Calculated properties

At the DFT-LDA level, a neutral native yttrium interstitial in Y6NiIn2 (P-62m) (27-atom host supercell) shows a density of states N(E) averaged over approximately EF ± 0.4 eV of 1.244 states/eV per atom.